MgGaAlO$_4$ (space group R3m), at 9 GPa
functional: r²SCAN
hole conductivity effective mass (directional harmonic mean): 1.157 m₀

NbZrSi$_2$ (space group Pmmm)
functional: GGA-PBEsol
average DOS within approximately ±0.2 eV of the Fermi level: 0.570 states/eV per atom

Pt2Ni2GeSi3 (space group Pm), -2% biaxial strain in the (100) plane
functional: MACE-MPA-0 (machine-learned potential)
cell volume per atom: 13.8 Å^3/atom

Mo3WS8, sheet, +1.6% biaxial strain in its plane
functional: GGA-PBE
energy relative to the unstrained structure: 7.146 meV per atom
average in-plane stress (tensile positive): 2.507 N/m